First-principles data

monoclinic AuAgSe₄ in P2₁/m by r²SCAN+rVV10 → Ag 4d PDOS per atom integrated over occupied states 9.8, occupied Ag 4d band centre relative to EF -4.06 eV, Au 5d PDOS per atom integrated over occupied states 9.3, occupied Au 5d band centre relative to EF -5.06 eV, Se 4p PDOS per atom integrated over occupied states 4.3, occupied Se 4p band centre relative to EF -3.71 eV
tetragonal CuRu₃Ca₂Ge₄ in P4̄m2 by r2SCAN → Ru 4d PDOS per atom integrated over occupied states 7.6, occupied Ru 4d band centre relative to EF -2.21 eV, Cu 3d PDOS per atom integrated over occupied states 9.7, occupied Cu 3d band centre relative to EF -3.60 eV, Ge 4s PDOS per atom integrated over occupied states 1.4, occupied Ge 4s band centre relative to EF -9.12 eV